Simulation summary

r²SCAN run on La4Os6O19 (I23) finished: bulk elastic modulus = 144 GPa
r²SCAN run on YNiO3 (Pnma) finished: bulk elastic modulus = 198 GPa
r2SCAN+rVV10 run on Ba2Ca2Zn (I4/mmm) finished: bulk elastic modulus = 17 GPa
r²SCAN run on Nb2InC MAX phase (P63/mmc) finished: bulk elastic modulus = 169 GPa
r²SCAN run on Gd3VO6 (Cmc21) finished: bulk elastic modulus = 140 GPa
r²SCAN run on DyCuGe (P6_3mc) finished: bulk elastic modulus = 92 GPa
r²SCAN run on FeCo2Sn3 (Pmma) finished: bulk elastic modulus = 102 GPa
r2SCAN+D4 run on Bi2TeSe6 (C2/m) finished: bulk elastic modulus = 35 GPa
r2SCAN+rVV10 run on C6H12O8·H2O (P-1) finished: bulk elastic modulus = 23 GPa
r2SCAN+rVV10 run on Ag2CuPSe4 (I-42m) finished: bulk elastic modulus = 61 GPa
r2SCAN+rVV10 run on Ag2CdSnSe3S (P1) finished: bulk elastic modulus = 35 GPa
r²SCAN run on Bi2GeO5 (Cmc2_1) finished: bulk elastic modulus = 67 GPa